First-principles data

With rev-vdW-DF2, we obtain for the reaction Ru(EtCp)(dmpd)* + H* → Ru(EtCp)* + Hdmpd* on Ru(0001) precovered with 10.1 H per nm² (1.59 nm² cell, Hdmpd: 2,4-dimethyl-1,3-pentadiene, dmpd: 2,4-dimethylpentadienyl) (remark: this method missed its lab check on clean surfaces' barriers; the barrier may be too high, as the path starts above the reactants' lowest state; the search may have missed a lower arrangement of the layer; the path may rise further; only an estimate, as no saddle converged) an E_act vs. separately adsorbed reactants of 1.36 eV.

Calculations on the bimolecular surface reaction of Al(CH3)2 and MoOF4 adsorbates to Al(CH3)2F and MoOF3 adsorbates on the (110) face of molybdenum with rev-vdW-DF2 (remark: this method missed its lab check; only an estimate, as no saddle converged) yield an E_act vs. separately adsorbed reactants of 0.10 eV.

Calculations on the elementary step Ir(CH2CHCH2)(CO)3* + O* → Ir(CH2CCH2)(CO)3* + OH* on Ir(111) with r2SCAN+rVV10//rev-vdW-DF2 (remark: the same calculation in rev-vdW-DF2 missed its lab check; a bond is so stretched that an adsorbate may be little more than its pieces; a ligand is bound by another atom than usual; the barrier may be far too high, as the path may not begin at the reactant's lowest pose) yield an E_act vs. separately adsorbed reactants of 1.60 eV.

With optB88-vdW//rev-vdW-DF2, we obtain for the reaction RhCl(PF3)2* + Si* → Rh(PF3)2* + SiCl* on Rh(211) (remark: the same calculation in rev-vdW-DF2 missed its lab check; a bond is so stretched that an adsorbate may be little more than its pieces; the barrier may be far too high, as the path may not begin at the reactant's lowest pose; only an estimate, as no saddle converged; further bonds break past the saddle) an E_act vs. separately adsorbed reactants of 1.15 eV.